## rhombohedral Co2 Y1 Zn1 (R3m, No. 160), neutral zinc antisite on the cobalt site (site 1 of 2), supercell size: 32 atoms
r²SCAN results
mean outward shift of the defect site's first shell of neighbours: 0.025 Å
largest shift of a host atom: 0.093 Å

## orthorhombic rubidium hydrosulfide (RbHS) (Cmcm, No. 63), (100) surface, film thickness 12.2 Å
HSE06 results
electron affinity: 1.07 eV

## monoclinic Nb2 Ti5 (C2/c, No. 15), (001) surface, film thickness 13.4 Å
r²SCAN results
mean distance to the nearest neighbour: 2.684 Å
distance between the film's outermost nuclei: 12.92 Å
shortest distance between two atoms: 2.563 Å

## Ta2Ru5As (Pbam), (100) surface, 13.5 Å film
r²SCAN results
mean distance to the nearest neighbour: 2.570 Å
distance between the film's outermost nuclei: 12.36 Å
shortest distance between two atoms: 2.486 Å

## cubic F6 K2 Na1 Zn1 (Fm-3m, No. 225)
PBEsol results
bulk modulus: 45 GPa

## rhombohedral Ag3 Ge1 Mg4 (R-3m, No. 166), (11-20) surface, film thickness 9.3 Å
r²SCAN results
mean distance to the nearest neighbour: 2.813 Å
distance between the film's outermost nuclei: 7.236 Å
shortest distance between two atoms: 2.774 Å

## orthorhombic Al4 Ga4 In4 N1 P11 (Fmm2, No. 42)
PBEsol results
formation energy: -0.37 eV/atom

## ordered GeS₀.₅Se₀.₅, neutral vacant selenium site in a sheet, supercell size: 32 atoms
HSE06 results
ionization potential: 4.75 eV

## tetragonal As1 F5 K2 O1 (I4mm, No. 107)
r²SCAN results
volume: 15.2 Å³/atom

## tetragonal Cr1 Pd8 (I4/mmm, No. 139)
HSE06 results
remark: not the ground state; doubtful: it includes the strain energy of another functional's geometry
formation energy: -0.13 eV/atom

## monoclinic Ca1 Nb1 O6 V1 (Cm, No. 8)
r²SCAN results
remark: doubtful: the cells may differ in a second way, such as a distortion that only some of them made, so their differences needn't come from the stated change
volume: 13.0 Å³/atom

## wolframite-type magnesium tungstate, substitutional manganese on the tungsten site, 1/4 substitution
r²SCAN results
net spin moment of the cell: 1 μB
largest spin moment on one atom: 1.261 μB

## Ga4Al2AsSb5 (C2), (100) surface, 6.4 Å film
LDA results
electron affinity: 4.74 eV

## ordered InP₀.₇₅Sb₀.₂₅, (11-20) thin film, ~11 Å thick ({110} of the parent cubic lattice), outermost Sb replaced by Bi
HSE06 results
theoretical band gap: 1.26 eV

## orthorhombic Hg1 P2 Sr2 (Cmc2₁, No. 36)
PBEsol results
theoretical widest gap near the Fermi level: 0.423 eV
theoretical gap between filled and empty levels: 0.423 eV

## Heusler HfPd2Al (Fm-3m), (110) surface, 4.5 Å film
MGGAC results
density of states within about 0.2 eV of the Fermi level: 0.893 states/eV per atom